With harmonic transition-state theory on optB88-vdW//rev-vdW-DF2, we obtain for bond scission in RuCl(CO)* to give RuCl* and CO* on Al-terminated RuAl(100) with a pre-existing C adlayer of 5.6 atoms per nm² (1.07 nm² cell) (remark: the same calculation in rev-vdW-DF2 missed its lab check on clean surfaces' barriers; the surface itself rearranges; the layer rearranges into a higher form than its reference, and a lower one may exist; the barrier may be too high, as the path starts above the reactants' lowest state; the barrier may be too low, as DFT didn't follow the whole path) a log10 of the forward rate constant in s⁻¹ (200 °C) of -3.1, a log10 of the forward rate constant in s⁻¹ (300 °C) of -0.3, a log10 of the forward rate constant in s⁻¹ (400 °C) of 1.6 and a log10 of the backward rate constant in s⁻¹ (300 °C, per site at unit coverages) of 1.8.